Formula & System & Method & Remark & Result \\
\hline
Si(001)-(2×1):Cl surface (termination intact outside the sites involved) & band of the Si-Cl stretch of Cl bonded to Si (one mode per cell) at the reacting site after the step SiHCl3(g) → SiHCl2* + Cl* (at the two atoms of one dimer (bare Si and bare Si)), supercell cross-section 2.4 nm² & r2SCAN+rVV10 & the product may have lower forms & harmonic frequency 534 1/cm; ω$_{harm}$ (D in place of H) 534 1/cm \\
an adlayer of tmeda on Al-terminated Ni2Al3(10-11) & 1.21 nm² cell, tmeda: tetramethylethylenediamine & optB88-vdW//rev-vdW-DF2 & not checked against measurements & average adsorption energy per adsorbate at a coverage of 0.8 nm⁻² (negative if bound) -1.72 eV; average adsorption energy per adsorbate at a coverage of 1.7 nm⁻² (negative if bound) -1.47 eV; average adsorption energy per adsorbate at a coverage of 2.5 nm⁻² (negative if bound) -1.29 eV \\